DFT results

Within HSE06 (partly with r2SCAN force constants) + T-matrix and Boltzmann transport, tin on the germanium site (Sn_Ge) in rutile GeO2 (space group P42/mnm) (charge q = 0, n_def = 1×10²⁰ cm⁻³) (remark: the same calculation in r2SCAN missed its lab check) is found to have a mean defect scattering rate of 1.5 THz phonons of 0.17 ns⁻¹, a mean defect scattering rate of 2 THz phonons of 0.57 ns⁻¹, a mean defect scattering rate of 3 THz phonons of 5.6 ns⁻¹, a mean defect scattering rate of 4 THz phonons of 71 ns⁻¹, a mean defect scattering rate of 6 THz phonons of 40 ns⁻¹ and a mean defect scattering rate of 8 THz phonons of 37 ns⁻¹. an isolated neutral Co–Ru atom pair (pair energy minus the sum of the isolated-atom energies, lowest state found) was studied in scalar-relativistic Hartree-Fock (remark: not checked against measurements), where its potential energy of interaction with the atoms 0.7 Å apart equals 544.2 eV, its potential energy of interaction with the atoms 0.8 Å apart equals 307.7 eV, its potential energy of interaction with the atoms 0.9 Å apart equals 182.1 eV, its potential energy of interaction with the atoms 1 Å apart equals 110.9 eV, its potential energy of interaction with the atoms 1.1 Å apart equals 68.86 eV and its potential energy of interaction with the atoms 1.2 Å apart equals 44.09 eV. the ReO2 + H⁻ channel of DEA to gaseous ReO2H was studied in CCSD(T)//ωB97X-D3(BJ) (remark: not checked against measurements; a ground state's spin is unsure), where its thermochemical threshold at 0 K equals 2.53 eV. the gas-phase dissociative electron attachment e⁻ + BMe → B⁻ + CH3 was studied in PBE0-D3(BJ)//ωB97X-D3(BJ) (remark: not checked against measurements), where its thermochemical threshold at 0 K equals 3.45 eV. The mean spectrum of 8 random O atoms in amorphous 1:3:6 indium-gallium-zinc oxide (pristine structure from quench run 2, 1 eV line broadening, absolute energy scale set by the measured peak of ZnO) was studied in LAK with a full core hole on r2SCAN geometries (remark: not checked against measurements; a learned potential made the glass), where its σ_peak of the O K-edge absorption (single peak) equals 1.01 Mb. Interstitial Li in ZrO2 (space group Pca21) (with the pure elements as reservoirs) was studied in HSE (remark: a lower state may be missing; not checked against measurements), where its energy of defect formation with the Fermi level at the gap centre equals -0.70 eV, its lowest-formation-energy charge state at midgap equals 1 e, its formation energy at the VBM for charge state +1 equals -3.47 eV and its formation energy at the VBM for charge state 0 equals 1.52 eV. Within r²SCAN, the Ti-terminated rock-salt TiN(111) / Al-terminated θ-CuAl2(110) junction (written bottom/top, 19:7 surface unit cells matched, mismatch strain up to 1.4%, each crystal twisted by 10° from the previous one (close-packed rows)) (remark: this method missed its lab check; an idealized interface) is found to have an adhesion work Wa of CuAl2 on underlying TiN of 3.11 J/m^2. Within LAK + defect scattering theory, a substitutional beryllium atom (Be_Cu) in Cu (space group Fm-3m) is found to have a Δρ0/c in the dilute limit of 0.621 μΩ cm per at.%.